Within r2SCAN+rVV10, TiO2(100) [P42/mnm] covered by tetragonal Rb2HgO2(110), coincidence cell 2 is found to have a work of separation of 0.317 J/m², a shortest distance across of 3.11 Å and an interface dipole of -1.25 eV.
orthorhombic AlInN2(100) [wurtzite (11-20)] covered by monoclinic Ni3Sn4(100) was studied in r2SCAN+rVV10 (remark: this method failed a lab check: work of separation), where its work of separation equals 2.08 J/m².
Within r2SCAN+rVV10, tetragonal XeIF7(110) covered by eulytite-type Bi4Ge3O12(100), coincidence cell 2 is found to have a work of separation of 0.496 J/m², a shortest distance across of 1.72 Å and an interface dipole of 0.813 eV.
antifluorite Na2Te(111) covered by hexagonal Mg(0001) was studied in r2SCAN+rVV10 (remark: this method failed a lab check: work of separation), where its work of separation equals 0.294 J/m².
Within r2SCAN+rVV10, cubic ZnSe(110) covered by tetragonal Nb5Se4(100) (remark: this method failed a lab check: work of separation) is found to have a work of separation of 0.195 J/m².
Within r2SCAN+rVV10, cubic Si(110) covered by cubic MgSe2(100), coincidence cell 2 is found to have a work of separation of 1.18 J/m², a shortest distance across of 2.29 Å and an interface dipole of -0.360 eV.
CuAu(101) bonded to MoN(10−10) was studied in r2SCAN+rVV10, where its work of separation equals 1.90 J/m², its work of adhesion (at most twice the metal's surface energy) equals 1.90 J/m², its contact angle equals 69.3 degrees and its spacing equals 1.87 Å.
Within r2SCAN+rVV10, cubic InAs(111)A covered by tetragonal BaTe2(100) is found to have a work of separation of 0.830 J/m², a shortest distance across of 2.75 Å and an interface dipole of -0.250 eV.
Within r2SCAN+rVV10, Pmc21 AlInN2(100) [wurtzite (11-20)] on Fm-3m CdF2(110) is found to have a work of separation of 2.05 J/m², a shortest distance across of 1.74 Å and an interface dipole of 1.58 eV.
orthorhombic HfTe5(010) covered by tetragonal Sn(110) was studied in r2SCAN+rVV10, where its work of separation equals 0.281 J/m², its shortest distance across equals 3.52 Å and its contact potential equals -0.0735 eV.
cubic PbTe(110) covered by tetragonal CuInSe2(110) was studied in r2SCAN+rVV10, where its work of separation equals 0.486 J/m², its shortest distance across equals 2.87 Å and its interface dipole equals 0.887 eV.
Within r2SCAN+rVV10, Ia-3 Lu2O3(110) on Ama2 Sr2SnS4(100) is found to have a work of separation of 0.784 J/m², a shortest distance across of 2.30 Å and an interface dipole of 0.826 eV.
Within r2SCAN+rVV10, bilayer PbAs2Se4 (remark: this method failed a lab check: work of separation) is found to have a work of separation of 0.325 J/m².
Within r2SCAN+rVV10, C2/m TaSb2(001) on Pmc21 AlInN2(100) [wurtzite (11-20)], fit 2 (remark: this method failed a lab check: work of separation) is found to have a work of separation of 2.51 J/m².
fluorite ThO2(110) covered by fluorite CaF2(110), coincidence cell 2 was studied in r2SCAN+rVV10, where its work of separation equals 2.17 J/m², its shortest distance across equals 2.37 Å and its interface dipole equals 0.257 eV.
I4/mmm Sm2O2Te(102) on Pm-3m SrTiO3(100) was studied in r2SCAN+rVV10, where its work of separation equals 1.77 J/m², its shortest distance across equals 1.88 Å and its interface dipole equals -0.655 eV.
perovskite YScO3(110) covered by hexagonal Nb2AlC(0001) was studied in r2SCAN+rVV10 (remark: this method failed a lab check: work of separation), where its work of separation equals 2.26 J/m².
Within r2SCAN+rVV10, tetragonal CuInS2(110) covered by cubic Rb3AuO(110) is found to have a work of separation of 0.899 J/m², a shortest distance across of 1.99 Å and an interface dipole of -2.95 eV.
Within r2SCAN+rVV10, P42/nmc HfO2(001) on P4/nmm LaOF(001) is found to have a work of separation of 1.78 J/m², a shortest distance across of 2.12 Å and an interface dipole of 0.437 eV.
Within r2SCAN+rVV10, monoclinic Lu2SiO5(20-1) covered by hexagonal Ti(10-10) (remark: this method failed a lab check: work of separation) is found to have a work of separation of 1.90 J/m².
Within r2SCAN+rVV10, cubic ZrO2(110) covered by orthorhombic GeS(001) is found to have a work of separation of 1.12 J/m², a shortest distance across of 1.86 Å and an interface dipole of 0.944 eV.
Within r2SCAN+rVV10, marcasite-type NiSb2(101) covered by cubic HoTe(100) is found to have a work of separation of 1.07 J/m², a shortest distance across of 2.71 Å and a contact potential of -1.34 eV.
tetragonal ZnGeAs2(110) covered by tetragonal Pt3Ge(112) was studied in r2SCAN+rVV10 (remark: this method failed a lab check: work of separation), where its work of separation equals 1.97 J/m².
Within r2SCAN+rVV10, Im-3m W(110) on P63/mmc MoS2(0001) (remark: this method failed a lab check: work of separation) is found to have a work of separation of 1.58 J/m².
cubic SrTiO3(100) covered by fcc Cu(100) was studied in r2SCAN+rVV10 (remark: this method failed a lab check: work of separation), where its work of separation equals 1.35 J/m².
Within r2SCAN+rVV10, orthorhombic Cr3C2(001) covered by β-Mo2N(001) is found to have a work of separation of 4.26 J/m², a shortest distance across of 2.05 Å and a contact potential of -1.05 eV.
cubic PbTe(110) covered by cubic SiGe(110), coincidence cell 2 was studied in r2SCAN+rVV10, where its work of separation equals 0.980 J/m² and its shortest distance across equals 2.52 Å.
Within r2SCAN+rVV10, Pca21 ZrO2(100) on Cmc21 Si2N2O(110) is found to have a work of separation of 2.73 J/m², a shortest distance across of 1.66 Å and an interface dipole of -0.632 eV.
Within r2SCAN+rVV10, F-43m ScNiSb(110) on I4/mmm Pr2O2Te(103) is found to have a work of separation of 1.12 J/m², a shortest distance across of 2.03 Å and an interface dipole of 0.818 eV.
cubic KCl(100) covered by trigonal TiTe2(0001) was studied in r2SCAN+rVV10 (remark: this method failed a lab check: work of separation), where its work of separation equals 0.227 J/m².
I41/amd Sn(100) on P63/mmc Ti2AlC(0001) was studied in r2SCAN+rVV10, where its work of separation equals 3.44 J/m², its shortest distance across equals 2.76 Å and its contact potential equals -0.765 eV.
Within r2SCAN+rVV10, cubic LiCl(100) covered by cubic Li2S(111) is found to have a work of separation of 0.389 J/m², a shortest distance across of 2.43 Å and an interface dipole of -0.701 eV.